Calculated properties

Ag<sub>3</sub>CuBr<sub>8</sub> [R-3m, #166], at 1 GPa by revTPSS -> cell volume per atom 24.6 Å³ per atom